crystal; space group; method; remark; energy of mixing from CV2 and BV2 in the P-3m1 structure [meV/atom]
rhombohedral B2CV6; #148; PBEsol; doubtful: the cell and its end members may not have kept one structure; 4.576